Calculated properties

Formula & Space group & Functional & Formation energy [eV per atom] \\
\hline
La8N3O5 & R-3m & r2SCAN meta-GGA & -2.55 \\